Calculated properties

crystal; system; theory; shortest bond distance r(Al–OH) [Å]; Al–OH bond length (max) [Å]
[Al(OH)₄]⁻(aq); tetrahedral, singlet; B3LYP-D4/C-PCM with no outer waters; 1.768; 1.773